Computed values

Q: What does r2SCAN+rVV10 give for the TaN(110)–α-In<sub>2</sub>Se<sub>3</sub> monolayer (octahedral In down) interface (remark: the sheet didn't stay whole)?
A: The unrelaxed W<sub>sep</sub> is 4.137 J/m^2, the monolayer–substrate separation is 2.336 angstrom, the contact work function is 4.319 eV and the vacuum level shift on adding the 2D layer is -0.136 eV.

Q: What does r2SCAN+rVV10 give for the Ni(100)–MoTe<sub>2</sub> monolayer interface?
A: The unrelaxed W<sub>sep</sub> is 1.552 J/m^2, the monolayer–substrate separation is 2.288 angstrom, the contact work function is 5.054 eV and the vacuum level shift on adding the 2D layer is -0.740 eV.

Task: estimate the r2SCAN+rVV10 result for the Ti(0001)–GaSe monolayer interface (remark: the sheet didn't stay whole).
Answer: unrelaxed W<sub>sep</sub> 5.007 J/m^2, monolayer–substrate separation 1.899 angstrom, contact work function 4.753 eV and vacuum level shift on adding the 2D layer 0.194 eV

Q: What does r2SCAN+rVV10 give for the Re(0001)–BiOCl monolayer interface?
A: The unrelaxed W<sub>sep</sub> is 0.513 J/m^2, the monolayer–substrate separation is 2.671 angstrom, the contact work function is 5.131 eV and the vacuum level shift on adding the 2D layer is -0.783 eV.